DFT results

At the HSE06 hybrid DFT level, monoclinic Ba4Si2Te7S (space group Pm) (remark: doubtful: it includes the strain energy of another functional's geometry) shows an energy of mixing from Ba2SiS4 and Ba2SiTe4 in the Ama2 structure of -18.50 meV/atom.